single Sc atom on freestanding 1T-PtS2 monolayer with one S vacancy in the top S layer, at its deepest site | r2SCAN+rVV10 (remark: at its deepest site the atom has taken the place of one Pt, which it pushed off; a lower state that displaces an atom of the sheet isn't counted) | height above the sheet's mid-plane 0.66 Å | Bader charge of Sc 1.79 e | Hirshfeld moment of Sc 0.01 μB | net spin moment 1 μB | shortest Sc-Pt distance 2.45 Å | shortest Sc-S distance 2.52 Å
Ca adatom on free-standing 1L 1H-MoTe2 with one top-face Te atom exchanged for O, where it lands from above | r2SCAN+rVV10 (remark: this method missed its lab check) | height above the sheet's mid-plane 3.02 Å